Computed values

compound	symmetry	functional	result
AgTeO₃	P2₁/m	DFT-r2SCAN	formation energy -0.82 eV per atom
Si₂BP	I4̄2d	r2SCAN with the gap of HSE06, with independent particles	film's extinction coefficient k at 193 nm 3.30; film's refractive index n at 193 nm 2.11
Mg₂ZrIn₃(102)	P4/mmm	DFT-r2SCAN	work function 3.93 eV
Hf₃Si₂(100)	P4/mbm	DFT-r2SCAN	surface energy 2.32 J/m²
Ca4Sb2O9	P-3c1	DFT-HSE06	theoretical band gap 4.87 eV
Ba₅Bi₂O₂	P4/mmm	DFT-r2SCAN	shear modulus 17 GPa; Young's modulus 44 GPa
Cu₂HgSiSe₂S₂	C2	phonons at Γ and the response to a field (r2SCAN)	static permittivity, as AMSET was given it 14.6; polar phonon's effective energy 16 meV
Ta₂Nb₂C₃	R3̄m	DFT-r2SCAN	shear modulus 161 GPa; Young's modulus 405 GPa
VO	Pmmn	derived from displacements and Berry phases for the dielectric response (r2SCAN+U)	mean frequency of the polar vibrations 437 cm⁻¹
GaSb	I4/mmm	DFT-r2SCAN	magnetic moment 0.00 μB per atom
La₄Ga₆O₁₅	Ima2	DFT-PBEsol	magnetic moment 0.00 μB per atom
Y2ScN3	P-3m1	strained cells' levels (r2SCAN, without spin-orbit coupling)	electrons' deformation potential 5.1 eV